DFT results

At the r²SCAN level, monoclinic Pd4TiHf2Sb4 (Pm, No. 6) shows a 5s-projected electron count per Sb site in the occupied bands of 1.5, a centre of gravity of the occupied Sb 5s states with respect to the Fermi energy of -10.26 eV, a 5p-projected electron count per Sb site in the occupied bands of 3.6 and a centre of gravity of the occupied Sb 5p states with respect to the Fermi energy of -3.75 eV.